When the second transition state in the aqueous cleavage of the In-O bond of In(OH)2(H2O)-OSi(OH)3 (a cluster model of a silicate of In) by H2O2 (keeping its O-O bond) (3 further explicit waters, etchant at 1 mol/L, a path on which the metal first binds the new group; at this point: 2 H transfers) is calculated with ωB97M-V/SMD//B3LYP-D4, the In-O WBO (bond to leaving group) is 0.40, the IAO charge on the central In atom is 1.57 e and the intrinsic atomic orbital (IAO) charge of the departing oxygen is -1.06 e.
When an O atom (bonded to 3 In and 1 Zn; 2.38 Å from the defect) at an O vacancy (charge +2; the missing O was bonded to 2 In, 1 Ga and 1 Zn; nearest metals In at 1.9 Å, Ga at 2.0 Å, In at 2.6 Å, In at 2.9 Å and Zn at 3.2 Å) in amorphous mixed oxide of indium, gallium and zinc in the atomic proportions 3:1:2 is calculated with LAK on r²SCAN geometries (remark: such values missed their lab check; a learned potential made the glass; includes a lasting rearrangement of the glass), the NQCC C_Q for ¹⁷O is 0.82 MHz.
When thermal ALD of W on W(110) from WH2Cp2, then O2, then NH3 (doses: 10 Pa for 2 s then 100 Pa for 10 s then 100 Pa for 10 s, with 5 s purges) is calculated with a mean-field microkinetic model on r²SCAN+rVV10//rev-vdW-DF2 (worse than guessing on published processes) (remark: this model missed its lab check; the precursor already loosens a ligand as it lands; the model has no sink for the precursor's carbon, so any that stays limits growth; saturation is unsure, as dense layers rebuild the surface), the onset temperature of the ALD window in a scan from 50 to 400 °C is 400 °C.
We ran r²SCAN+rVV10 on a ferroelectric o-phase (Pca21) Hf₀.₅Zr₀.₅O₂ (001) layer between two grounded O-terminated IrO₂ (100) contacts (8 cation planes thick, ordered alloy, rutile IrO2 strained to fit the film, abrupt single-domain model, polarization counted from cubic fluorite, with 1/2 N added for each outermost cation at its top interface, polarized away from the top interface) (remark: not checked against measurements; an electrode reconstructed) and found that its P⊥ (E = 0, mid-film structure, vs. cubic fluorite) is 39.3 μC/cm2, its displacement field D in the middle of the film is 35.7 μC/cm2 and its perpendicular strain ε⊥ at the centre of the film, measured from bulk with the same in-plane lattice is 0.4 %.
We ran DFT (r2SCAN) on an O atom (bonded to 1 In and 2 Ga; 2.94 Å from the defect) at an O vacancy with one H 2.2 Å away (charge -1; as H on metal; the missing O was bonded to 3 Ga; the metals nearest to the vacant site are Ga at 1.5 Å, Ga at 1.6 Å, Ga at 2.2 Å, In at 3.2 Å and Ga at 3.4 Å) in amorphous In-Ga oxide (In:Ga = 1:5) (remark: not checked against measurements; a learned potential made the glass; metals trap two of the electrons, and in HSE06 such forms are almost never as stable as charge +1; without the cell's charged background, about 0.2 eV higher per unit of positive charge; with the core hole its sign may differ) and found that its initial-state O 1s core-level shift (CLS) from the mean O binding energy in the defect-free film is -0.54 eV and its initial-state O 1s core-level shift (CLS) from the same atom's binding energy in the pristine structure is 0.05 eV.
We ran HSE06-D3(BJ)//r²SCAN+rVV10 on the reaction N-H* + SnMe4 → N-SnMe3* + CH4 (first ligand exchange) on β-Si₃N₄(0001) terminated with 6.0 NH₂ and 6.0 NH groups per nm² (in-plane supercell area of 1.50 nm²) and found that its computed band gap of the thin slab before the reaction step (surface states included) is 4.14 eV, its E_HOMO − E_vac of the slab before the reaction step is -4.87 eV, its energy of the slab's lowest unoccupied state relative to the vacuum level before reaction is -0.73 eV, its computed HOMO–LUMO gap of the thin slab at the TS (including surface states) is 3.92 eV, its computed thin-slab Eg including surface states after reaction and desorption of any gaseous byproduct is 4.04 eV and its post-reaction HOMO level of the slab relative to E_vac (any gaseous by-product removed) is -4.89 eV.
We ran optB86b-vdW on monolayer boron phosphide on a polar monolayer of α-In2Se3-type Ga2Se3 (2×2 on √3×√3 cells, rotated by 30°, the polar layer strained to fit, the polar layer's dipole away from boron phosphide, which lies on its sixfold side) (remark: not checked against measurements) and found that its computed bandgap energy is 0.65 eV.
When near-interfacial V_O defect containing 2 added F atoms, a-La₂O₃ on a-SiO₂ (1.8 Å from interface 1 on the amorphous La₂O₃ side) is calculated with DFT (r2SCAN) (remark: one site in one model; a metastable level in HSE06; includes a wider rearrangement of the stack; involves a charge at which the stack's own anions bond to each other; the same calculation in HSE06 missed its lab check), the Fermi level above the amorphous La₂O₃ VBM at which charge states +2 and +1 have equal formation energy is 1.11 eV.
When an O atom (bonded to 1 H at 0.97 Å and 3 Al at 1.98 to 2.10 Å; bonded to the added H; 1.7 Å into the amorphous Al2O3 from the interface) at an O vacancy with added 2 H (charge +4; 0.1 Å into the amorphous InGaZn4O7 from the interface) in a stack of amorphous Al2O3 on amorphous InGaZn4O7 is calculated with r²SCAN ΔSCF on HSE06 geometries (remark: atoms' shifts narrowly missed their lab check; one small model of the interface; includes a wider rearrangement of the stack; the passivant doesn't stay bonded at the defect), the O 1s binding energy shift relative to the average inside the defect-free amorphous Al₂O₃ is 2.82 eV.
We ran LAK on r²SCAN+rVV10 geometries on 2H-WSe2 (P63/mmc) with O on 6.25% of the Se sites (2.0×10²¹ cm⁻³) (bulk layered crystal, periodic array of neutral dopants, at the undoped r2SCAN+rVV10 lattice, no spin-orbit coupling) (remark: not checked against measurements) and found that its shift on doping of the fourth-lowest level into which the conduction band edge splits is 0.254 eV and its share of the conduction band edge spectral weight carried by its fourth-lowest sublevel is 19 %.
When a vacancy–H defect pair (Va_O–Hᵢ) in θ-Al₂O₃ (C2/m) (charge 0, spin 1/2, on the O site with 3 Al at a mean 1.79 Å, about Cs symmetry, nucleus: Al with 1 H at 1.72 Å and 5 O at 1.85 to 2.01 Å, 3.37 Å from the atom with the most spin) is calculated with PBEsol on HSE06 geometries (remark: this charge is never the stable one), the spin density integrated over the atom's Voronoi cell is 0.058 electrons.
We ran binary-encounter-Bethe (BEB) theory on G0W0 levels//ωB97X-D3(BJ) on gaseous NbMe2 (name: dimethylniobium) (remark: not checked against measurements) and found that its total electron impact ionisation cross-section at 50 eV is 13.8 Å², its total electron impact ionisation cross-section at 70 eV is 14.0 Å², its total electron impact ionisation cross-section at 100 eV is 13.2 Å², its total electron impact ionisation cross-section at 200 eV is 10.1 Å², its total electron impact ionisation cross-section at 500 eV is 5.76 Å² and its total electron impact ionisation cross-section at 1000 eV is 3.46 Å².